Calculated properties

formula; symmetry; system; theory; result
intermetallic Ti3Ag; #223; -3% biaxial strain in the (001) plane; PBEsol; lowest optical phonon at the zone centre (negative if imaginary) 119.3 cm⁻¹
Cd2Zn2SeS3; #1; -; Stillinger-Weber (force field); lowest optical phonon at the zone centre (negative if imaginary) 74.84 cm⁻¹
intermetallic Hf5Mo; #65; -; PBEsol; lowest optical phonon at the zone centre (negative if imaginary) 43.47 cm⁻¹
V2Sn; I4/mmm; at 3 GPa; MACE-MPA-0 (machine-learned potential); lowest optical phonon at the zone centre (negative if imaginary) 164.0 cm⁻¹
Hg3Zn4Se7 (mercury zinc selenide); #146; -; r²SCAN; lowest optical phonon at the zone centre (negative if imaginary) 29.06 cm⁻¹
intermetallic HfAu5Al; #123; -; PBEsol; "lowest optical phonon at the zone centre (negative if imaginary) 46.75 cm⁻¹; resistivity from phonons at 300 K (in the basal plane) 26.55 μΩ cm; resistivity from phonons at 300 K (along c) 25.02 μΩ cm; electron-phonon coupling constant λ 0.578; electrons' mean free path at 300 K 4.798 nm"
intermetallic Hf4AgCu; #123; -; PBEsol; "lowest optical phonon at the zone centre (negative if imaginary) 56.69 cm⁻¹; resistivity from phonons at 300 K (in the basal plane) 34.94 μΩ cm; resistivity from phonons at 300 K (along c) 43.27 μΩ cm; electron-phonon coupling constant λ 0.349; electrons' mean free path at 300 K 6.574 nm"
Ag2GeS3; #9; -0.5% biaxial strain in the (010) plane; PET-OMAD-S (machine-learned potential); lowest optical phonon at the zone centre (negative if imaginary) 24.46 cm⁻¹
Sb2Se2Te; #166; -; MACE-MPA-0+D3(BJ) (machine-learned potential); lowest optical phonon at the zone centre (negative if imaginary) 61.17 cm⁻¹
ZrSeTe; P-3m1; -; HSE06+D3(BJ); lowest optical phonon at the zone centre (negative if imaginary) 33.84 cm⁻¹
Bi2Si2O7; #12; at 12 GPa; r²SCAN+D3(BJ)-ATM; "lowest optical phonon at the zone centre (negative if imaginary) 71.52 cm⁻¹; mean electronic relative permittivity 4.232; long-wavelength refractive index (mean over directions) 2.057"
Ti2CuAl3; R-3m; +2.25% biaxial strain in the (11-20) plane; r²SCAN; lowest optical phonon at the zone centre (negative if imaginary) 119.0 cm⁻¹
intermetallic Ca2Co3Ag; #166; -; r²SCAN; lowest optical phonon at the zone centre (negative if imaginary) 116.0 cm⁻¹
Ge6SiC; #156; -; optB88-vdW; lowest optical phonon at the zone centre (negative if imaginary) 51.22 cm⁻¹
intermetallic ZrCoNiZn; #216; +1% uniaxial strain along [111]; PET-OMat-S (machine-learned potential); lowest optical phonon at the zone centre (negative if imaginary) 147.9 cm⁻¹
Ca2Zn2GeSn; #187; on the lattice of Sr2Zn2GeSn; r²SCAN; lowest optical phonon at the zone centre (negative if imaginary) 45.91 cm⁻¹